First-principles data

Compound, Space group, System, Theory, Remark, Ideal strength under uniaxial strain (estimated at the r2SCAN peak strain) [GPa]
InAs (indium monoarsenide), F-43m, "uniaxial strain ⊥ (111), zero transverse strain", HSE06 on r2SCAN geometries, not checked against measurements, 9.95